Computed values

compound  system  method  remark  result
non-crystalline In–Ga–Zn oxide with [In]:[Ga]:[Zn] = 10:1:1  In atom (neighbours O at 2.06, 2.12, 2.17, 2.20, 2.35 and 2.43 Å; nearest metal In at 3.25 Å; 5.93 Å from the defect) at an O vacancy holding one H (charge 0; as H on metal; the missing O was bonded to 4 In; nearest metals In at 1.9 Å, In at 2.3 Å, Zn at 2.6 Å, In at 2.8 Å and In at 2.9 Å)  HSE06 on r²SCAN geometries  not checked against measurements; a learned potential made the glass; it may ionize in a larger cell; this method's Ga and In couplings were 30 to 70% too small in two measured radicals; the isotropic part lacks core polarization; this form is never the stable one in HSE06  isotropic hyperfine interaction with the indium-115 nucleus 98.0 MHz; ¹¹⁵In hyperfine coupling tensor principal component (smallest in magnitude) 95.0 MHz; principal value of A(¹¹⁵In) with the second-largest magnitude 95.0 MHz; principal value of A(¹¹⁵In) with the largest magnitude 104 MHz
amorphous InGaZnO4  In atom (neighbours O at 2.05, 2.06, 2.16 and 2.25 Å; nearest metal In at 3.15 Å; 2.19 Å from the defect) at an O vacancy (charge +1; the missing O was bonded to 2 In and 1 Zn; nearest metals In at 1.9 Å, In at 2.2 Å, Zn at 2.5 Å, Ga at 3.4 Å and Ga at 3.6 Å)  r²SCAN  not checked against measurements; a learned potential made the glass; this method's Ga and In couplings were 30 to 70% too small in two measured radicals; the isotropic part lacks core polarization; this form is never the stable one in HSE06  isotropic hyperfine interaction with the indium-115 nucleus 963 MHz; ¹¹⁵In hyperfine coupling tensor principal component (smallest in magnitude) 922 MHz; principal value of A(¹¹⁵In) with the second-largest magnitude 923 MHz; principal value of A(¹¹⁵In) with the largest magnitude 1044 MHz
amorphous In-Ga-Zn oxide (In:Ga:Zn = 2:1:1)  In atom (neighbours O at 2.08, 2.13, 2.16, 2.19 and 2.19 Å; nearest metal Zn at 3.12 Å; 4.81 Å from the defect) at an O vacancy (charge +1; the missing O was bonded to 1 In and 2 Ga; nearest metals Ga at 1.8 Å, In at 2.0 Å, Ga at 2.2 Å, Zn at 3.4 Å and In at 3.6 Å)  HSE06 on r²SCAN geometries  not checked against measurements; a learned potential made the glass; this method's Ga and In couplings were 30 to 70% too small in two measured radicals; the isotropic part lacks core polarization; this form is never the stable one in HSE06  isotropic hyperfine interaction with the indium-115 nucleus 102 MHz; ¹¹⁵In hyperfine coupling tensor principal component (smallest in magnitude) 99.0 MHz; principal value of A(¹¹⁵In) with the second-largest magnitude 100 MHz; principal value of A(¹¹⁵In) with the largest magnitude 107 MHz
amorphous In-Ga oxide (In:Ga = 1:5)  In atom (neighbours O at 2.09, 2.12, 2.16, 2.19 and 2.29 Å; nearest metal Ga at 3.05 Å; 5.21 Å from the defect) at an O vacancy holding one H (charge 0; as H on metal; the missing O was bonded to 3 Ga; nearest metals Ga at 1.8 Å, Ga at 2.0 Å, Ga at 2.7 Å, Ga at 3.1 Å and Ga at 3.4 Å)  LAK on r²SCAN geometries  not checked against measurements; a learned potential made the glass; the isotropic part lacks core polarization; this form is never the stable one in HSE06  isotropic hyperfine interaction with the indium-115 nucleus 54.8 MHz; ¹¹⁵In hyperfine coupling tensor principal component (smallest in magnitude) 54.0 MHz; principal value of A(¹¹⁵In) with the second-largest magnitude 54.2 MHz; principal value of A(¹¹⁵In) with the largest magnitude 56.2 MHz
amorphous oxide of In and Zn in the atomic ratio 1:2  In atom (neighbours O at 2.15, 2.18, 2.21, 2.25, 2.25 and 2.25 Å; nearest metal Zn at 2.98 Å; 3.53 Å from the defect) at an O vacancy (charge +1; the missing O was bonded to 2 In and 2 Zn; nearest metals In at 1.8 Å, Zn at 2.0 Å, In at 2.6 Å, Zn at 3.0 Å and Zn at 3.0 Å)  LAK on r²SCAN geometries  not checked against measurements; a learned potential made the glass; the isotropic part lacks core polarization; this form is never the stable one in HSE06  isotropic hyperfine interaction with the indium-115 nucleus -40.4 MHz; ¹¹⁵In hyperfine coupling tensor principal component (smallest in magnitude) -39.2 MHz; principal value of A(¹¹⁵In) with the second-largest magnitude -40.7 MHz; principal value of A(¹¹⁵In) with the largest magnitude -41.4 MHz
non-crystalline In–Ga–Zn oxide with [In]:[Ga]:[Zn] = 1:1:2  metal with the most spin at an O vacancy (charge +1)  HSE06 on r²SCAN geometries  not checked against measurements; a learned potential made the glass; this method's Ga and In couplings were 30 to 70% too small in two measured radicals; the isotropic part lacks core polarization; such forms are almost never the stable ones; some sites may ionize in a larger cell  isotropic ¹¹⁵In hyperfine coupling (mean over 15 sites where that is In) 3374 MHz; A_iso(¹¹⁵In) (min. of 15 sites where that metal is In) 1399 MHz; maximum isotropic ¹¹⁵In hyperfine coupling constant among 15 sites where that atom is In 5428 MHz; scatter (1σ) of the isotropic ¹¹⁵In hyperfine coupling (over 15 sites where that is In) 1241 MHz; isotropic ¹¹⁵In hyperfine coupling (mean over the 9 sites where it's bonded to 4 O) 3510 MHz; isotropic ¹¹⁵In hyperfine coupling (mean over the 3 sites where it's bonded to 5 O) 1945 MHz
non-crystalline In–Ga–Zn oxide with [In]:[Ga]:[Zn] = 4:1:1  In atom (neighbours O at 2.03, 2.07, 2.11 and 2.13 Å; nearest metal Ga at 3.25 Å; 2.49 Å from the defect) at an O vacancy (charge +1; the missing O was bonded to 4 In; nearest metals In at 2.2 Å, In at 2.3 Å, In at 2.5 Å, In at 2.7 Å and Ga at 3.3 Å)  LAK on r²SCAN geometries  not checked against measurements; a learned potential made the glass; it may ionize in a larger cell; the isotropic part lacks core polarization; this form is never the stable one in HSE06  isotropic hyperfine interaction with the indium-115 nucleus 135 MHz; ¹¹⁵In hyperfine coupling tensor principal component (smallest in magnitude) 132 MHz; principal value of A(¹¹⁵In) with the second-largest magnitude 133 MHz; principal value of A(¹¹⁵In) with the largest magnitude 139 MHz
non-crystalline In–Ga–Zn oxide with [In]:[Ga]:[Zn] = 3:1:1  In atom (neighbours O at 1.98, 2.04, 2.09 and 2.10 Å; nearest metal In at 3.06 Å; 2.56 Å from the defect) at an O vacancy (charge +1; the missing O was bonded to 4 In; nearest metals In at 2.1 Å, In at 2.2 Å, In at 2.6 Å, In at 2.6 Å and In at 3.7 Å)  r²SCAN  not checked against measurements; a learned potential made the glass; the structure isn't a minimum in HSE06; it may ionize in a larger cell; this method's Ga and In couplings were 30 to 70% too small in two measured radicals; the isotropic part lacks core polarization; this form is never the stable one in HSE06  isotropic hyperfine interaction with the indium-115 nucleus 119 MHz; ¹¹⁵In hyperfine coupling tensor principal component (smallest in magnitude) 118 MHz; principal value of A(¹¹⁵In) with the second-largest magnitude 118 MHz; principal value of A(¹¹⁵In) with the largest magnitude 121 MHz
amorphous oxide of In and Zn in the atomic ratio 1:5  In atom (neighbours O at 2.03, 2.12, 2.14 and 2.21 Å; nearest metal Zn at 3.01 Å; 1.99 Å from the defect) with the most spin in its sphere at an O vacancy (charge +1; the missing O was bonded to 1 In and 3 Zn; nearest metals Zn at 2.0 Å, In at 2.0 Å, Zn at 2.3 Å, Zn at 2.4 Å and Zn at 3.6 Å)  HSE06 on r²SCAN geometries  not checked against measurements; a learned potential made the glass; this method's Ga and In couplings were 30 to 70% too small in two measured radicals; the isotropic part lacks core polarization; this form is never the stable one in HSE06  isotropic hyperfine interaction with the indium-115 nucleus 1142 MHz; ¹¹⁵In hyperfine coupling tensor principal component (smallest in magnitude) 1087 MHz; principal value of A(¹¹⁵In) with the second-largest magnitude 1089 MHz; principal value of A(¹¹⁵In) with the largest magnitude 1251 MHz
amorphous oxide of In and Ga in the atomic ratio 1:2  In atom (neighbours O at 2.04, 2.13, 2.13, 2.15 and 2.16 Å; nearest metal Ga at 3.01 Å; 4.63 Å from the defect) at an O vacancy (charge +1; the missing O was bonded to 3 Ga; nearest metals Ga at 1.8 Å, Ga at 2.0 Å, Ga at 2.2 Å, In at 3.3 Å and Ga at 3.4 Å)  LAK on r²SCAN geometries  not checked against measurements; a learned potential made the glass; the isotropic part lacks core polarization; this form is never the stable one in HSE06  isotropic hyperfine interaction with the indium-115 nucleus 65.5 MHz; ¹¹⁵In hyperfine coupling tensor principal component (smallest in magnitude) 63.0 MHz; principal value of A(¹¹⁵In) with the second-largest magnitude 63.2 MHz; principal value of A(¹¹⁵In) with the largest magnitude 70.4 MHz
amorphous oxide of In and Ga in the atomic ratio 1:1  In atom (neighbours O at 2.08, 2.13, 2.13, 2.17 and 2.26 Å; nearest metal Ga at 3.02 Å; 2.52 Å from the defect) at an O vacancy (charge +1; the missing O was bonded to 3 In and 1 Ga; nearest metals In at 2.1 Å, In at 2.2 Å, In at 2.5 Å, Ga at 3.2 Å and Ga at 3.2 Å)  HSE06 on r²SCAN geometries  not checked against measurements; a learned potential made the glass; this method's Ga and In couplings were 30 to 70% too small in two measured radicals; the isotropic part lacks core polarization; this form is never the stable one in HSE06  isotropic hyperfine interaction with the indium-115 nucleus 327 MHz; ¹¹⁵In hyperfine coupling tensor principal component (smallest in magnitude) 315 MHz; principal value of A(¹¹⁵In) with the second-largest magnitude 316 MHz; principal value of A(¹¹⁵In) with the largest magnitude 350 MHz
amorphous In-Ga-Zn oxide (In:Ga:Zn = 3:1:2)  In atom (neighbours O at 2.10, 2.16, 2.18, 2.19 and 2.20 Å; nearest metal Ga at 2.97 Å; 2.5 Å from the defect) at an O vacancy (charge +1; the missing O was bonded to 1 In, 1 Ga and 2 Zn; nearest metals Zn at 2.1 Å, Zn at 2.1 Å, In at 2.5 Å, Ga at 2.9 Å and Ga at 3.2 Å)  LAK on r²SCAN geometries  not checked against measurements; a learned potential made the glass; it may ionize in a larger cell; the isotropic part lacks core polarization; this form is never the stable one in HSE06  isotropic hyperfine interaction with the indium-115 nucleus 173 MHz; ¹¹⁵In hyperfine coupling tensor principal component (smallest in magnitude) 167 MHz; principal value of A(¹¹⁵In) with the second-largest magnitude 168 MHz; principal value of A(¹¹⁵In) with the largest magnitude 183 MHz
non-crystalline In–Ga–Zn oxide with [In]:[Ga]:[Zn] = 5:1:6  In atom (neighbours O at 2.08, 2.13, 2.15, 2.15, 2.26 and 2.37 Å; nearest metal Zn at 3.03 Å; 3.13 Å from the defect) at interstitial H (charge 0; as H on metal; nearest metals Zn at 1.7 Å, In at 2.5 Å, Zn at 3.1 Å, In at 3.1 Å and In at 3.3 Å)  LAK on r²SCAN geometries  a learned potential made the glass; the structure isn't a minimum in HSE06; the isotropic part lacks core polarization; this form is never the stable one in HSE06  isotropic hyperfine interaction with the indium-115 nucleus -53.5 MHz; ¹¹⁵In hyperfine coupling tensor principal component (smallest in magnitude) -51.8 MHz; principal value of A(¹¹⁵In) with the second-largest magnitude -52.7 MHz; principal value of A(¹¹⁵In) with the largest magnitude -56.0 MHz
non-crystalline In–Ga–Zn oxide with [In]:[Ga]:[Zn] = 2:3:1  In atom (neighbours O at 2.03, 2.07, 2.07 and 2.13 Å; nearest metal Zn at 3.28 Å; 2.29 Å from the defect) at an O vacancy (charge +1; the missing O was bonded to 3 In; nearest metals In at 1.7 Å, In at 2.2 Å, In at 2.3 Å, Ga at 3.1 Å and Zn at 3.4 Å)  LAK on r²SCAN geometries  not checked against measurements; a learned potential made the glass; the isotropic part lacks core polarization; this form is never the stable one in HSE06  isotropic hyperfine interaction with the indium-115 nucleus 264 MHz; ¹¹⁵In hyperfine coupling tensor principal component (smallest in magnitude) 250 MHz; principal value of A(¹¹⁵In) with the second-largest magnitude 252 MHz; principal value of A(¹¹⁵In) with the largest magnitude 289 MHz
non-crystalline In–Ga–Zn oxide with [In]:[Ga]:[Zn] = 5:1:3  In atom (neighbours O at 2.13, 2.18, 2.19, 2.20 and 2.60 Å; nearest metal Zn at 3.06 Å; 2.04 Å from the defect) with the most spin in its sphere at an O vacancy holding one H (charge 0; as H on metal; the missing O was bonded to 2 In, 1 Ga and 1 Zn; nearest metals In at 2.0 Å, In at 2.0 Å, In at 2.6 Å, In at 3.3 Å and Ga at 3.5 Å)  HSE06 on r²SCAN geometries  not checked against measurements; a learned potential made the glass; the structure isn't a minimum in HSE06; it may ionize in a larger cell; this method's Ga and In couplings were 30 to 70% too small in two measured radicals; the isotropic part lacks core polarization; this form is never the stable one in HSE06  isotropic hyperfine interaction with the indium-115 nucleus 3136 MHz; ¹¹⁵In hyperfine coupling tensor principal component (smallest in magnitude) 3082 MHz; principal value of A(¹¹⁵In) with the second-largest magnitude 3085 MHz; principal value of A(¹¹⁵In) with the largest magnitude 3242 MHz